Simulation summary

NbO⁺ + NH2 dissociation channel of isolated NbO(NH2)⁺; ωB97M-V//ωB97X-D3(BJ) (remark: not checked against measurements); dissociation energy (T = 0 K): 3.81 eV
gas-phase dissociation MoCl3(NCMe)2⁻ (in loosely held pieces) → MoCl2(NCMe)2⁻ + Cl, NCMe: acetonitrile; ωB97M-V//ωB97X-D3(BJ) (remark: not checked against measurements; a ground state's spin is unsure); dissociation energy (T = 0 K): 5.07 eV
unimolecular decomposition GaF2(OH)⁻ → OH + GaF2⁻ in vacuum; ωB97M-V//ωB97X-D3(BJ) (remark: not checked against measurements); dissociation energy (T = 0 K): 2.63 eV
InH(NH2)⁺ + H dissociation pathway of isolated InH2(NH2)⁺; ωB97M-V//ωB97X-D3(BJ) (remark: not checked against measurements; a structure keeps a stray imaginary mode); dissociation energy (T = 0 K): 1.11 eV
the gas-phase dissociation MgF⁻ → Mg + F⁻; ωB97M-V//ωB97X-D3(BJ) (remark: not checked against measurements); dissociation energy (T = 0 K): 2.34 eV
MoO2(NH2)⁺ + NH2 dissociation channel of isolated MoO2(NH2)2⁺; ωB97M-V//ωB97X-D3(BJ) (remark: not checked against measurements); dissociation energy (T = 0 K): 2.76 eV
SO⁺ + F dissociation pathway of isolated SOF⁺; ωB97M-V//ωB97X-D3(BJ) (remark: not checked against measurements); dissociation energy (T = 0 K): 4.26 eV
gas-phase dissociation tBuNHNH2⁺ → (CH3)2CNHNH2 + CH3⁺, parent molecule: tert-butylhydrazine; ωB97M-V//ωB97X-D3(BJ) (remark: not checked against measurements); dissociation energy (T = 0 K): 5.98 eV
gas-phase dissociation GeMe2Cl⁺ → GeMe2⁺ + Cl; ωB97M-V//ωB97X-D3(BJ) (remark: not checked against measurements); dissociation energy (T = 0 K): 4.05 eV
gas-phase dissociation GeH2(OMe)2⁻ → GeH(OMe)2⁻ + H; ωB97M-V//ωB97X-D3(BJ) (remark: not checked against measurements; the ion is at best metastable); dissociation energy (T = 0 K): 0.92 eV
the gas-phase dissociation Hf(NMe2)(OH)2⁺ → Hf(OH)2⁺ + NMe2; ωB97M-V//ωB97X-D3(BJ) (remark: not checked against measurements); dissociation energy (T = 0 K): 4.38 eV
gas-phase dissociation HfPh(OMe)3⁻ → Hf(OMe)3⁻ + Ph; ωB97M-V//ωB97X-D3(BJ) (remark: not checked against measurements; the ion is at best metastable); dissociation energy (T = 0 K): 3.10 eV
the gas-phase dissociation AcOnBu⁺ (rearranged) → nBu + OAc⁺ (rearranged), parent molecule: butyl acetate; ωB97M-V//ωB97X-D3(BJ) (remark: not checked against measurements); dissociation energy (T = 0 K): 2.57 eV
gas-phase dissociation Te(OH)(OEt)⁺ → Te(OH)⁺ + OEt; ωB97M-V//ωB97X-D3(BJ) (remark: not checked against measurements; a structure keeps a stray imaginary mode); dissociation energy (T = 0 K): 2.87 eV
gas-phase dissociation Mo(NtBu)2Cl⁺ → Mo(NtBu)Cl + NtBu⁺ (rearranged); ωB97M-V//ωB97X-D3(BJ) (remark: not checked against measurements); dissociation energy (T = 0 K): 2.91 eV
breakup of free Ni(CO)3(PH3)⁻ (a cluster of weakly interacting fragments) into the Ni(CO)2(PH3)⁻ anion and neutral CO; ωB97M-V//ωB97X-D3(BJ) (remark: not checked against measurements; the double hybrid and the other functionals disagree); dissociation energy (T = 0 K): 0.80 eV